[LAK] IrMn (P4/mmm, #123), -1.5% [110] uniaxial strain (remark: doubtful): net magnetization = 1.51 μB per atom
[GGA-PBEsol] FeCoPd (P3m1, #156), +2% [0001] uniaxial strain: net magnetization = 1.56 μB per atom
[PBE+U] Bi2CrO5 (Cmc21, #36): net magnetization = 0.25 μB per atom
[r²SCAN] Ag2V2O3Se3 (R3, #146), at 4 gigapascals: net magnetization = 0.23 μB per atom
[r²SCAN] pyrophanite (MnTiO3) (R-3), on the lattice of ZnTiO3: net magnetization = 1.00 μB per atom
[PBEsol+U] MnZnSe2 (C2/m, #12), under biaxial strain of +2% in the (001) plane: net magnetization = 0.00 μB per atom
[DFT-LDA] Co2PdNi3 (P3m1, #156), -4.5% biaxial strain in (0001), no Poisson relaxation: net magnetization = 0.88 μB per atom
[GGA-PBEsol] HfVTi2O8 (Cmm2, #35), under biaxial strain of -0.5% in the (100) plane: net magnetization = 0.08 μB per atom